Calculated properties

PET-OMat-S (machine-learned potential) run on (110) TaW2Mo surface (No. 216), 6.7 Å thin film finished: γ_surf = 3.00 J m⁻²
PET-OMAD-S (machine-learned potential) run on YZnGa3 (I4mm) finished: ΔE_f = -0.44 eV per atom
GFN1-xTB (tight binding) run on ZrS (P4/nmm), P substituting for S, 1 in 16 finished: DOS within ~0.4 eV of E_F = 3.338 states/eV per atom
LDA run on NaICl2 (P63/mmc), (10-10) surface, 7.6 Å film finished: EA = 4.92 eV
HSE06 run on NaCuZrTe3 (Pnma) finished: computed min. direct gap = 0.720 eV
MACE-MPA-0 (machine-learned potential) run on (110) Hg2CuTi-type Mn2CoGe surface, 4.0 Å thin film finished: γ_surf = 1.57 J m⁻²
optB88-vdW run on (100) Ti4N5 surface (No. 87), 13.2 Å thin film finished: E_vac − E_F = 3.52 eV
HSE06 run on CdBe2SeS2 (No. 9) finished: electron effective mass = 0.41 mₑ